Calculated properties

With r2SCAN+rVV10, we obtain for a surface In atom (bonded to 5 O, and to N of the adsorbate; 1.6 Å below the adsorbate-free surface's top heavy atom) beside reacted Hf(NMe2)4 (turned into C8H25HfN4 (with H from the slab, on In and O)) on (111) facet of In2O3 in the bixbyite structure, hydroxylated to 3.4 bridging OH per nm² (adsorption density 0.56 nm⁻²) (remark: other products may be lower) a minimum In–O bond length of 2.12 Å, a maximum In–O bond length of 2.30 Å and an In(surface)-N(adsorbate) bond distance of 2.32 Å.